Simulation summary

At the rSCAN level, RuIrCo (P3m1) shows a mean density of states in a window of roughly ±0.4 eV centred on EF of 1.040 states/eV per atom and a maximum spin magnetic moment on a single atom of 1.860 Bohr magnetons.

At the DFT (PBE) level, trigonal Ta5ZrC6 (P-3m1) (-1% biaxial strain parallel to (0001)) shows a mean density of states in a window of roughly ±0.4 eV centred on EF of 0.300 states/eV per atom, a strain energy Es of 4.393 meV/atom and an average in-plane stress (tensile positive) of -6.180 GPa.

According to rev-vdW-DF2, CuSn5O6 (P4mm) (-1.2% biaxial strain in the (001) plane) has a mean density of states in a window of roughly ±0.4 eV centred on EF of 0.135 states/eV per atom, a strain energy Es of 3.128 meV/atom and an average in-plane stress (tensile positive) of -2.337 GPa.

At the DFT (PBEsol) level, rhombohedral FeMn2Te3 (R-3c) (-3% biaxial strain parallel to (0001)) shows a mean density of states in a window of roughly ±0.4 eV centred on EF of 1.166 states/eV per atom, a spin polarisation in the vicinity of the Fermi level of -38.42 %, a maximum spin magnetic moment on a single atom of 2.656 Bohr magnetons and an average in-plane stress (tensile positive) of -3.938 GPa.